First-principles data

We ran r²SCAN on the (11-22) surface of Ti2Co3Si [P63/mmc] and found that its electron work function is 4.32 eV.
We ran HSE06 with spin-orbit coupling on LiWO2 [#2] and found that its HSE06 direct–fundamental gap difference including SOC is 0.04 eV and its decrease in the HSE06 bandgap on including SOC is 0.18 eV.